Simulation summary

compound; symmetry; method; remark; ΔEf [eV per atom]
trigonal Ca2SCl2; P-3m1, No. 164; PET-OMAD-S+D3(BJ) (machine-learned potential); -; -2.48
tetragonal MgPtGa3; I4mm, No. 107; GGA-PBEsol; -; -0.41
orthorhombic SrCaMgPSb; Cmc21, No. 36; DFT-LDA; -; -1.05
monoclinic Ta3NbAs4Se4; Pm, No. 6; DFT-LDA; doubtful: it includes the strain energy of another functional's geometry; -0.44